Simulation summary

When the gas-phase diatomic NbBr dissociating to Nb + Br is calculated with B2GP-PLYP-D3(BJ)//ωB97X-D3(BJ) (remark: not checked against measurements; includes a large, rough spin-orbit shift), the BDE(0 K) is 4.01 eV.
We ran r²SCAN+rVV10 on wurtzite GaN doped with 33.3% Sc on the cation sites ((0001) thin film, in-plane biaxial strain -1%, one Ga<sub>32</sub>Sc<sub>16</sub>N<sub>48</sub> quasirandom supercell, homogeneous ferroelectric switching along the path through the planar h-BN-like configuration) and found that its P<sub>s</sub> = ΔP/2 along the c axis is 121.7 μC/cm², its average anion displacement relative to the cations is 1.240 Å and its average dynamical charge per anion along the switching path is -2.97 e.
When a free-standing (0001) film of 2 cation layers cut from wurtzite (P63mc) GaN (bare, faces named by its polarization as cut) is calculated with HSE06 on r²SCAN+rVV10 geometries (remark: not checked against measurements; the film left that phase as it relaxed, and what it became depends on the search), the slab energy in excess of the bulk crystal divided by the total area of both surfaces is 1.218 J m-2, the energy referenced to the bulk hexagonal wurtzite (P63mc) crystal is 667.6 meV per cation and the vacuum level (VL) offset of the +P face with respect to the −P face is 0.00 eV.
We ran r²SCAN+rVV10 on zinc blende Al0.75Sc0.25N with Mg on 6.25% of the cation sites and compensating vacancies on 2.08% of the N sites (stress-free, one quasi-random Al33Sc12Mg3N47 cell) and found that its mean net Bader charge of Al is 2.48 e, its mean net Bader charge of Sc is 1.85 e, its mean net Bader charge of Mg is 1.64 e and its mean net Bader charge of N is -2.32 e.
When Chevrel phase Mo<sub>6</sub>LiSe<sub>8</sub> (crystal structure from r2SCAN) is calculated with HSE06 + Boltzmann transport with a constant relaxation time (remark: the same calculation in r2SCAN missed its lab check on Hall coefficients for a constant mean free path; the mean Hall coefficient's sign depends on the scattering that is assumed), the ordinary R<sub>H</sub> (B ∥ a, B → 0, 295 K) is 11.8 ×10⁻¹⁰ m³/C, the low-field ordinary Hall coefficient R<sub>H</sub> at 295 K for B ∥ c is 13.0 ×10⁻¹⁰ m³/C and the directional mean of the ordinary Hall coefficient for ω<sub>cτ</sub> ≪ 1 at 295 K (R<sub>H</sub> < 0 for electrons) is 12.2 ×10⁻¹⁰ m³/C.
When substitutional La on the Al site (LaAl) in zinc-blende aluminium arsenide (space group F-43m, cubic) (zero net charge) is calculated with DFT-r2SCAN, the La off-site displacement Δr is 0.00 Å.
When AlCl2F adsorbed on Al/Ir-terminated IrAl(110) is calculated with rev-vdW-DF2, the shortest adsorbate-to-substrate Al–Ir bond distance is 2.45 Å, the shortest Al-Al bond length at the adsorbate/surface interface is 2.84 Å, the shortest adsorbate-to-substrate Cl–Ir bond distance is 2.56 Å, the shortest adsorbate-to-substrate F–Al bond distance is 1.89 Å, the max. Al-Cl bond length (adsorbate) is 2.29 Å and the Al–F bond length in the adsorbate is 1.82 Å.
We ran r²SCAN ΔSCF on an O atom (bonded to 2 Hf at 1.91 to 1.97 Å with an angle of 135°; 4.7 Å into the amorphous HfO2 from the electrode's outer plane) in a stack of amorphous HfO2 and amorphous SiO2 between TiN(001) electrodes with 1.7 more O per nm² (remark: atoms' shifts narrowly missed their lab check; one small model of the interface; the shift's zero is unsure by a few tenths of an eV) and found that its ΔE<sub>B</sub>(O 1s) relative to the a-HfO<sub>2</sub> average taken 3–5.5 Å from the metal electrode is -0.44 eV.
We ran HSE06 (relaxed in HSE06) on N on O's site in amorphous InGaZnO4 (at an O site originally bonded to In at 2.06 Å, Zn at 2.16 Å, In at 2.21 Å, In at 2.24 Å) (remark: a learned potential made the glass; not checked against measurements, and a related check on crystals missed; one site in one model; includes a lasting rearrangement of the glass) and found that its U_eff is 0.49 eV.
We ran RPBE//rev-vdW-DF2 on HCOO adsorbed on Ni(111) (remark: the same calculation in rev-vdW-DF2 missed its lab check) and found that its E<sub>form</sub> (ref. H<sub>2</sub>O(g), CH<sub>4</sub>(g), H<sub>2</sub>(g)) is 1.95 eV.
When an O atom (bonded to 2 In and 2 Zn; 2.77 Å from the defect) at interstitial H (charge -1; as H on metal; nearest metals In at 1.9 Å, In at 2.2 Å, In at 2.5 Å, In at 2.6 Å and Zn at 3.2 Å) in amorphous indium gallium zinc oxide with an atomic ratio of In:Ga:Zn = 4:1:1 is calculated with DFT-r2SCAN (remark: not checked against measurements; a learned potential made the glass; usually not the lowest form at this charge; includes a lasting rearrangement of the glass; without the cell's charged background, about 0.2 eV higher per unit of positive charge; with the core hole its sign may differ), the initial-state O 1s binding energy relative to the average for oxygen in the defect-free film is -0.29 eV and the initial-state ΔBE(O 1s) vs. the same atom without the defect is 0.15 eV.
We ran RPBE//r²SCAN+rVV10 on an inhibitor layer of ethanol (bound by EtOH → C2H5O* + ½ H2) on clean molybdenum (110) surface (lateral cell area: 1.54 nm²) (remark: r2SCAN+rVV10 missed its lab check on layers' densities and losses) and found that its areal density at saturation (limit: no sites left, or further molecules bound more than 1.3 eV less strongly than the first) is 5.2 molecules per nm².
When a Si dangling bond (backed by two N and one O) near the interface of Si2N2O on Si(001) (3.4 Å into the amorphous Si2N2O from interface 2, total charge 0, reaction: Si• + H2O → Si-OH + H) is calculated with DFT-r2SCAN (remark: one path at one site in one model; the bonds that change differ from those named; the released atom ends up bonded, not free; not checked against measurements), the activation energy of the reverse reaction is 1.81 eV.
When interstitial H near the interface of ZrO2/SiO2 on Si(001) (6.5 Å into the Si from interface 1, the upper (001) face of Si against SiO2, bonded to 2 Si at charge +1, bonded to 1 Si at charge -1) is calculated with TASK (remark: one site in one model; its depth differs with its charge; the same calculation in HSE06 missed its lab check), the defect effective U parameter centered on charge state 0 is -0.10 eV.
We ran PBE0-D3(BJ) on gaseous PH2(vinyl) and found that its dipole moment of the molecule, μ is 1.10 D, its highest occupied molecular orbital (HOMO) energy is -7.41 eV, its calculated ε<sub>LUMO</sub> − ε<sub>HOMO</sub> is 6.91 eV, its E<sub>ZPVE</sub> is 157.2 kJ/mol, its standard molar entropy at 298 K is 281 J/(mol K) and its harmonic vibrational frequency of the most intense IR band is 2384 cm⁻¹.
We ran ωB97M-V//ωB97X-D3(BJ) on the gas-phase ion-pair formation e⁻ + AsH2(OtBu) → AsH2⁻ + OtBu⁺ (rearranged) + e⁻ (remark: not checked against measurements) and found that its thermochemical threshold at 0 K is 7.41 eV.
When the reaction CH2CHCH2* → CH2CHCH* + H* on Co/Si-terminated CoSi(100) is calculated with RPBE//rev-vdW-DF2 (remark: not checked against measurements), the reaction energy for separately adsorbed reactants and products is 0.59 eV.
When an O atom (bonded to 3 Ga; 2.84 Å from the defect) at an O vacancy (charge 0; the missing O was bonded to 1 In and 2 Ga; nearest metals Ga at 1.6 Å, Ga at 1.7 Å, In at 2.0 Å, Ga at 3.0 Å and Ga at 3.3 Å) in amorphous indium gallium zinc oxide with an atomic ratio of In:Ga:Zn = 1:4:1 is calculated with HSE06 on r²SCAN geometries (remark: such values missed their lab check; a learned potential made the glass), the C_Q(¹⁷O) is 5.09 MHz.
We ran transition-state theory on HSE06-D3(BJ)//r²SCAN+rVV10 on the reaction MoCl5 → MoCl4* + Cl* at a full inhibitor layer of (dimethylamino)trimethylsilane (bound by SiMe3(NMe2) + H* → SiC3H9* + C2H7N; 2.7 per nm²), less one molecule per cell, on a-WO<sub>3</sub> with 4.1 OH/nm² (W native oxide model) (1.46 nm² surface unit cell, gas-phase pressure of 10 Pa) (remark: not checked against measurements; from a constrained structure, not a true saddle; one patch of a glass that a learned potential made; the product can fall back, so it assumes a further step that takes 1 s; with estimated vibrations) and found that its base-10 logarithm of the per-site net rate in s⁻¹ at 250 °C, assuming no competing reactions is -4.1, its base-10 logarithm of the per-site net rate in s⁻¹ at 400 °C, assuming no competing reactions is -6.2 and its base-10 logarithm of the per-site net rate in s⁻¹ at 550 °C, assuming no competing reactions is -7.5.
When (Ca, Ti)-codoped w-AlN with Ca on 8.33% and Ti on 8.33% of cation sites (fully relaxed, single Al<sub>40</sub>Ca<sub>4</sub>Ti<sub>4</sub>N<sub>48</sub> SQS) is calculated with DFT-HSE06 (remark: the same calculation in r2SCAN+rVV10 missed its lab check), the electromechanical coupling factor kt² is 8.7 %.
We ran r²SCAN+rVV10//rev-vdW-DF2 on the reaction Ta(N(CH3)2)5(g) + 4 SiH3Cl(g) → TaSi2(s) + 2 SiH2Cl2(g) + 5 CH3NCH2(g) + 13/2 H2(g) (remark: this method missed its lab check, putting depositions too far uphill) and found that its electronic energy of reaction is 5.84 eV, its reaction free energy ΔG(T = 200 °C, p<sub>i</sub> = 1 bar for each gas) is -0.76 eV, its reaction free energy ΔG(T = 300 °C, p<sub>i</sub> = 1 bar for each gas) is -1.93 eV and its reaction free energy ΔG(T = 400 °C, p<sub>i</sub> = 1 bar for each gas) is -3.11 eV.
When the reaction of HF with the indium silicate model compound In(OH)<sub>2</sub>(H<sub>2</sub>O)-OSi(OH)<sub>3</sub> to break the In–O bond under aqueous conditions (explicit solvation by 3 further H2O, 1 mol dm⁻³ etchant, mechanism in which the metal first coordinates the new ligand) is calculated with r²SCAN-D4/SMD//B3LYP-D4 (remark: this method missed its lab check; the change with temperature is unreliable; the metal has fewer neighbors than in many solids, so may react far more easily than its film; the metal may hold too few waters; ωB97M-V's barriers on metals are below measured ones; forms with a further bridge, which can be much lower, were left out), the log10 of the pseudo-first-order Eyring rate constant per bond in s⁻¹ at 80 °C and 1 mol/L etchant is 7.9.
When the F_O defect in amorphous In<sub>2</sub>O<sub>3</sub> (O position with first-shell In at 2.04, 2.05, 2.10 Å in the undefected host, E<sub>F</sub> at the CB minimum, (1/2)F<sub>2</sub> and (1/2)O<sub>2</sub> as energy references) is calculated with HISS (remark: a learned potential made the glass; not checked against measurements; one site in one model; may include the glass's own relaxation; the ion has left its site, so it's more like an interstitial near a neutral vacancy), the E<sub>f</sub> (q = -1) is -0.30 eV.
We ran DFT-PBEsol on the band of the rock of GeH3 bonded to Si (mixed with the motion of the slab's own bonds; 2 modes per cell) at the reacting site after the step GeH4(g) → GeH3* + H* (at the two atoms of one dimer (bare Si and bare Si)) on clean Si0.75Ge0.25(001)-2×1 (lateral cell size 2.4 nm²) (remark: not checked against measurements; the product may have lower forms; rough, from few k-points) and found that its infrared band strength per cell, summed over the two in-plane axes is 41 km/mol.